LaGe2 (P6/mmm) was studied in DFT (LDA), where its average DOS within approximately ±0.4 eV of the Fermi level equals 0.612 states/eV per atom.

NbWSe₂S₂ (P6̄m2) (4 + 4 superlattice) was studied in DFT-r2SCAN, where its average DOS within approximately ±0.4 eV of the Fermi level equals 0.372 states/eV per atom.

Within DFT (LDA), BAlSbAs (Pm) (3 + 3 superlattice) is found to have an average DOS within approximately ±0.4 eV of the Fermi level of 0.085 states/eV per atom.

Within SCAN, Au (gold) (I4/mmm) is found to have an average DOS within approximately ±0.4 eV of the Fermi level of 0.271 states/eV per atom.